DFT results

- (101) surface of α-cristobalite SiO2 at a coverage of 4.9 NH2 nm⁻², reaction N-H* + SiH3(NiPr2) → N-SiH3* + HNiPr2 (first ligand exchange), 1.63 nm² supercell: HSE06-D3(BJ)//r2SCAN+rVV10 with a CCSD(T) cluster correction (remark: r2SCAN+rVV10 missed its lab check on barriers; the surface is metastable, as it has a lower form) ΔE‡ relative to the adsorbed reactants 1.43 eV, ETS relative to the separated reactants 0.74 eV, reverse activation barrier Ea,r with respect to the adsorbed products 1.40 eV, overall barrier Eb (biggest climb from any state to a downstream state, up to and including desorption) 1.43 eV
- H-covered Si(001)-2×1, strained by +3.0% in its plane, reaction H(g) + H* → H2(g) (abstraction by a radical) at a surface Si atom, 2.51 nm² surface cell: r2SCAN+rVV10 (remark: this method missed its lab check on barriers; no saddle was found) reaction barrier referenced to the starting point of the path 0.00 eV